| Compound | Symmetry | Case | Method | Result | lab value |
|---|---|---|---|---|---|
| Co2Ni2Zn | I4/mmm | - | r²SCAN | bulk modulus 196 GPa | - |
| K2Zr3Pd9P7 | #174 | - | r2SCAN+rVV10 | net moment 0.00 μB/atom | - |
| FeAlN2 | Pna21 | - | r²SCAN | bulk modulus 194 GPa | - |
| HgScO2 (001) surface | #12 | - | r²SCAN | surface energy 0.64 J/m2 | - |
| PaO(OH)3·2H2O | #8 | ISPIN = 1 | r2SCAN+rVV10 | energy of formation -1.72 eV/atom | - |
| Li22Be10O21 | #5 | - | r²SCAN | bulk modulus 103 GPa | - |
| Al4B6O15 (001) surface | #4 | - | r2SCAN+rVV10 | semilocal electron affinity 3.55 eV; semilocal ionisation energy 9.22 eV | - |
| Ti2GaAl4Ge | C2/m | (31-2) surface, slab: large | BEEF-vdW, on RPBE's structures | adsorption energy of H by BEEF-vdW -0.24 eV; adsorption energy of N by BEEF-vdW -1.08 eV; adsorption energy of H less that of N by BEEF-vdW 0.84 eV | - |
| SrTa2N2 (01-15) surface | #166 | - | r²SCAN | surface energy 1.12 J/m2 | - |
| Ag2CdSiS4 | I-4 | - | r²SCAN | energy of formation -0.57 eV/atom | - |
| CdBeTe2 | I-42d | - | DD-r2SCANH with spin-orbit coupling | excess of the least direct gap over the band gap by DD-r2SCANH 0.03 eV | - |
| LiMn3Sb2 | #129 | - | r²SCAN | density 5.81 g/cm³; energy above competing phases 41 meV/atom; cohesive energy 3.03 eV/atom; states at Fermi level 0.42 per eV per atom | - |
| BaO3 | #41 | - | r²SCAN | net moment 0.00 μB/atom | - |
| RuC2O2I2 | P-1 | - | r2SCAN+rVV10 | bulk modulus 12 GPa | - |
| Sc2(CN2)3 | #193 | - | HSE06 | calculated band gap 3.84 eV | - |
| Al2Si2O7 | #15 | - | a fit to the RPA's screening (on r2SCAN's bands) | inverse range of the screening 1.44 Å⁻¹ | - |
| CoMn2O6 | #162 | - | r2SCAN+U+rVV10 | shear modulus 48 GPa; Young's modulus 119 GPa | - |
| ordered Sn0.25Ge0.5Si0.25 | #122 | - | DD-r2SCANH with spin-orbit coupling | excess of the least direct gap over the band gap by DD-r2SCANH 0.12 eV | - |
| Pr3Sm2Ge3 | P63/mcm | (11-22) surface | r²SCAN | work function 3.20 eV | - |
| BaF2 | #129 | - | r²SCAN | shear modulus 23 GPa; Young's modulus 62 GPa | BaF2 (Fm-3m): Young's modulus = 66.03 GPa (surface modulus of uncoated optical substrate); BaF2 (fluorite, Fm-3m): shear modulus = 25.1 GPa |
| SrGa2Te4 | I422 | - | r²SCAN | electronic permittivity by r2SCAN 8.36 | - |
| Sr2NiBi (011) surface | #62 | - | GGA-PBEsol | surface energy 0.62 J/m2 | - |
| Sr3TaF11 | #64 | - | r2SCAN+rVV10 | density 5.19 g/cm³; energy above competing phases 30 meV/atom; cohesive energy 5.57 eV/atom | - |
| KPrPd6O8 | Pm-3 | - | r²SCAN | density 7.87 g/cm³; energy above competing phases -28 meV/atom | - |